Computed values

| Crystal | Space group | System | Theory | Remark | Result | expt. |
|---|---|---|---|---|---|---|
| HfZrO4 | P-4m2, No. 115 | +4.5% equibiaxial strain in (001) | DFT (PBEsol) | - | out-of-plane strain normal to (001) -1.434 % | - |
| Mg2GeSiO6 | R3, No. 146 | -2.4% equibiaxial strain in (0001) | DFT (PBEsol) | - | lattice constant a 4.744 Å; cell length c 13.81 Å; theoretical density 4.541 g/cm³; mean nearest-neighbor separation 1.832 Å; smallest first-neighbour distance of silicon 1.757 Å; maximum first-shell bond length around silicon 1.828 Å | - |
| vacancy-ordered double perovskite Cs2PbCl6 | Fm-3m, No. 225 | 3 GPa | DFT (PBE) | doubtful | low-frequency dielectric constant 6.0 | - |
| NaScHf2O6 | Amm2, No. 38 | - | LAK | doubtful: it includes the strain energy of another functional's geometry | formation energy per atom -3.43 eV atom⁻¹ | - |
| Pd2Au3In2Sn3 | P2/m, No. 10 | - | PET-OMat-S (machine-learned potential) | doubtful: it relaxed to a cell whose proportions differ from the given one's by over 8% | mean atomic volume 21.9 Å^3/atom | - |
| MgInAlO4 | R3m, No. 160 | - | PBE+D4 | - | mean atomic volume 11.3 Å^3/atom | - |
| ilmenite-type MgSnO3 | R-3, No. 148 | - | HSEsol | - | calculated E_g (direct) 4.274 eV | - |
| LiHS | Pcca, No. 54 | - | PBEsol+D3(BJ) | doubtful: it includes the strain energy of another functional's geometry | formation energy per atom -0.85 eV atom⁻¹ | LiHS (phase not stated): formation enthalpy = -254.4 kJ/mol |